Simulation summary

crystal, symmetry, system, theory, remark, "equilibrium E_a for N-vacancy-assisted diffusion from the ground-state site, Ta-rich [eV]", "activation energy for N-vacancy-mediated diffusion at equilibrium under N-rich conditions, referenced to the most stable site [eV]"
tantalum mononitride, "P6̄m2, hexagonal", "Sb solute, element-rich limits at μ_i = μ_i(pure element) or where a vacancy formation energy reaches zero, other compounds neglected", RPBE on r2SCAN geometries, the same calculation in r2SCAN missed its lab check; this route is in doubt, 8.83, 14.50